According to r2SCAN meta-GGA, monoclinic zinc hafnium niobium nitride (Zn3HfNbN5) (space group No. 4) has a rigidity modulus of 56 GPa and a Young modulus of 149 GPa.

At the r2SCAN+rVV10, from the Fermi surface level, hexagonal PdIn intermetallic (space group No. 194) shows an average plasma frequency of 7.14 eV.

At the GGA-PBEsol level, cubic thulium hydride (TmH2) (space group No. 225) (remark: 4f moments left out) shows a net magnetization of 0.00 Bohr magnetons per atom.

According to r2SCAN+rVV10, orthorhombic Al2ZnAs2Te (space group No. 36) has a V/N of 24.4 Å³ per atom.

According to HSE06 hybrid DFT, orthorhombic Zn4K10Ge4Se3S14 (space group No. 44) has a net magnetization of 0.00 Bohr magnetons per atom.

At the GGA-PBEsol level, tetragonal TaHfSi2AsSe (space group No. 99) shows a formation energy from the elements of -0.79 eV atom⁻¹.

At the r2SCAN+rVV10 level, stannite HgCu2SiTe4 (space group No. 121) (temperature: 300) shows a largest principal value of the r2SCAN BTE lattice thermal conductivity tensor at 300 K of 2.83 W/mK, an average LTC at 300 K excluding isotope scattering, from r2SCAN Boltzmann transport calculations of 2.63 W/mK, a four-phonon (4ph) share of scattering among the phonons responsible for heat transport at 300 K from the Peierls–Boltzmann equation in r2SCAN of 21.9 %, a phonon mean free path at 50% cumulative lattice thermal conductivity at 300 K (BTE, r2SCAN) of 88.4 nm, a r2SCAN-BTE κ_l ∥ a at 300 K of 2.83 W/mK and a κ_L along b at 300 K (r2SCAN, phonon BTE) of 2.83 W/mK.

At the Meep, on r2SCAN level, LaNiRuP2 (space group I-4m2) shows a wire grid polarizer contrast ratio at 248 nm of 32.2 dB and an optical transmission through the wire-grid polarizer (WGP) at 248 nm of 44 %.

At the r2SCAN+rVV10 level, cubic rhodium silver phosphide (Rh4AgP12) (space group No. 204) shows a rigidity modulus of 97 GPa and a Young modulus of 245 GPa.

According to r2SCAN meta-GGA, orthorhombic Zn3LaCaNaO6 (space group No. 19) has a bulk modulus K of 76 GPa.

According to DD-RSH-CAM, 3C-SiC (space group F-43m) has a computed E_gap of 2.46 eV. Experiment gives it a band gap of 2.3 eV (β (cubic, 3C)).

According to r2SCAN+rVV10, NaVW2S6 (space group P63/mcm) has a formation energy from the elements of -1.07 eV atom⁻¹.

At the r2SCAN meta-GGA level, the (01-18) face of rhombohedral cesium potassium bromide (CsK8Br) (space group No. 166) shows an E_surf of 0.12 J m-2.

At the GGA-PBEsol level, monoclinic Ti5O3N4 (space group No. 12) shows a rigidity modulus of 118 GPa and a Young modulus of 299 GPa.

According to r2SCAN meta-GGA, the (101) face of tetragonal calcium cobalt manganese nitride (Ca2CoMnN2) (space group No. 136) has an E_surf of 1.47 J m-2.

According to HSE06 with spin-orbit coupling where it matters, averaged at 300 K, tetragonal mercury beryllium telluride (HgBeTe2) (space group No. 122) (carriers: both) has a ⟨m_h*⟩ (HSE06) of 0.45 mₑ.